{"compound": "wurtzite ZnO", "system": "Ag substituting for Zn next to interstitial H, charge +1, spin 1/2, about Cs symmetry, nucleus: Zn with 4 O at 1.94 to 2.01 Å, 3.03 Å from the atom with the most spin, mean of 2 alike", "method": "HSE", "remark": "sensitive to the k-mesh; the isotropic part lacks core polarization", "isotropic ⁶⁷Zn hyperfine coupling a [MHz]": -6.94, "axial ⁶⁷Zn hyperfine coupling b (A∥ = a + 2b) [MHz]": 0.87}
{"compound": "InGaZnO4", "space_group": "P2/m", "system": "Li substituting for Zn next to a Zn antisite on the Ga site, Ga and Zn ordered in rows, charge +1, spin 3/2, about C1 symmetry, nucleus: Zn with 5 O at 1.94 to 2.20 Å, part of the defect, 5.18 Å from the atom with the most spin", "method": "HSE", "remark": "the isotropic part lacks core polarization", "isotropic ⁶⁷Zn hyperfine coupling a [MHz]": -8.66, "axial ⁶⁷Zn hyperfine coupling b (A∥ = a + 2b) [MHz]": 0.25}
{"compound": "2H-AlN", "system": "Be substituting for Al next to Zn substituting for Al, charge -1, spin 1/2, about Cs symmetry, nucleus: Zn with 4 N at 1.96 to 2.24 Å, part of the defect, 2.24 Å from the atom with the most spin", "method": "PBEsol on HSE06 geometries", "remark": "the isotropic part lacks core polarization", "isotropic ⁶⁷Zn hyperfine coupling a [MHz]": -22.1, "axial ⁶⁷Zn hyperfine coupling b (A∥ = a + 2b) [MHz]": 8.63}
{"compound": "zinc-blende GaP", "system": "Zn substituting for Ga next to a P-site vacancy, charge +1, spin 1/2, about C3v symmetry, nucleus: Zn with 3 P at 2.30 Å, part of the defect, 4.32 Å from the atom with the most spin", "method": "PBEsol on HSE06 geometries", "remark": "this charge is never the stable one; the isotropic part lacks core polarization", "isotropic ⁶⁷Zn hyperfine coupling a [MHz]": 3.59, "axial ⁶⁷Zn hyperfine coupling b (A∥ = a + 2b) [MHz]": 1.22}
{"compound": "rutile SnO2", "space_group": "P42/mnm", "system": "Sb substituting for Sn next to Zn substituting for Sn, charge 0, spin 1/2, about Cs symmetry, nucleus: Zn with 6 O at 2.05 to 2.27 Å, part of the defect, 2.27 Å from the atom with the most spin", "method": "HSE", "remark": "the isotropic part lacks core polarization", "isotropic ⁶⁷Zn hyperfine coupling a [MHz]": -4.83, "axial ⁶⁷Zn hyperfine coupling b (A∥ = a + 2b) [MHz]": -0.19}
{"compound": "wurtzite GaN", "system": "Cd substituting for Ga next to Zn substituting for Ga, charge 0, spin 1, about C1 symmetry, nucleus: Zn with 4 N at 2.00 to 2.02 Å, part of the defect, 2.02 Å from the atom with the most spin", "method": "DD-PBE0 on HSE06 geometries", "remark": "the isotropic part lacks core polarization", "isotropic ⁶⁷Zn hyperfine coupling a [MHz]": -18.9, "axial ⁶⁷Zn hyperfine coupling b (A∥ = a + 2b) [MHz]": -2.58}
{"compound": "c-In2O3", "system": "Sn substituting for In next to Zn substituting for In, charge +1, spin 1/2, on the In site with 6 O at a mean 2.19 Å and the In site with 6 O at a mean 2.19 Å, about C1 symmetry, nucleus: Zn with 4 O at 2.01 to 2.15 Å, part of the defect, 2.63 Å from the atom with the most spin", "method": "HSE", "remark": "a lower, rearranged state exists; the isotropic part lacks core polarization", "isotropic ⁶⁷Zn hyperfine coupling a [MHz]": -18.8, "axial ⁶⁷Zn hyperfine coupling b (A∥ = a + 2b) [MHz]": 1.24}